DFT results

With DFT-HSE06, we obtain for a Cr_Ga center in InGaZnO₄ (P2/m) (Ga and Zn ordered in rows, charge 0, spin 3/2, about Cs symmetry, nucleus: Ga with 5 O at 1.86 to 2.20 Å, 3.36 Å from the atom with the most spin, mean of 2 alike) (remark: the isotropic part lacks core polarization) a ⁶⁹Ga isotropic hyperfine coupling of 24.5 MHz and a Ga-69 dipolar hyperfine constant A_dip (A∥ = A_iso + 2A_dip) of 0.94 MHz.